formula	case	method	remark	zero-point contribution to the precursor-state energy (referenced to the gas-phase molecule and pristine glass) [eV]	reaction-energy zero-point correction ΔZPE (free gas and pristine glass as reference) [eV]
BPSG (Si28B6P4O75 model, Si:B:P = 14:3:2)	reaction P-O + H2 → P-H + H-O of one molecule with one P-O bond, one representative bond, r = 1.56 Å, attacked atom P (neighbors O ×4), leaving atom O (neighbors P ×1, Si ×1, bond angle 147°)	r2SCAN+rVV10	the glass is a bond-switching model	0.03	0.27